{"formula": "PdRuF6", "sg": "R-3, no. 148", "xc": "DFT-r2SCAN", "elongation of the equilibrium shape": 1.15, "flatness of the equilibrium shape": 1, "share of the equilibrium shape on its main form of face [%]": 100, "mean surface energy of the equilibrium shape [J/m²]": 0.35, "formation energy of a 5 nm particle [eV per atom]": -1.743}